PBEsol ΔSCF on r2SCAN+rVV10 geometries predicts that a surface In atom (bonded to 3 P, and to Cl of the adsorbate; 0.2 Å below the adsorbate-free surface's top heavy atom) beside reacted SiH2Cl2 (split into ClH2Si (on P) and Cl (on In)) on clean InP(110) (coverage 0.68 per nm²) (remark: its lab check passed, but had no case like this; other products may be lower) has an In 3d5/2 CLS relative to the substrate component of 0.08 eV. r2SCAN ΔSCF on r2SCAN+rVV10 geometries gives a surface In atom (bonded to 5 O; 1.5 Å below the adsorbate-free surface's top heavy atom) beside the adsorbed product of the step O-GaMe2* + H2O → O-GaMe(OH)* + CH4 (earlier: GaMe3 binds at O-H and loses Me as CH4) on hydroxylated bixbyite In2O3(111) surface with 3.4 bridging OH groups per nm² (coverage 0.56 per nm²) (remark: its lab check passed, but had no case like this; the product may have lower forms) an In 3d5/2 CLS relative to the substrate component of 0.51 eV, an initial-state component of the In 3d5/2 binding energy shift with respect to the substrate line of 0.47 eV and an In 3d5/2 core-level shift from the substrate line (final-state part only) of 0.04 eV. HSE06 ΔSCF on r2SCAN+rVV10 geometries predicts that an In atom (in C6H15InN; bonded to 2 C, and to 2 O of the surface) of the adsorbed product of the step O-H* + InMe2(dmp) → O-InMe(dmp)* + CH4 (dmp = 3-dimethylaminopropyl) on ZnO(0001) (wurtzite, hydroxylated, 5.6 bridging OH/nm²) (coverage 0.92 per nm²) (remark: not checked against measurements; the slab has an unscreened polarization field; the product may have lower forms) has a core-level In 3d5/2 binding-energy shift (relative to In bonded to 3 C and N in gaseous InMe2(dmp)) of -1.78 eV.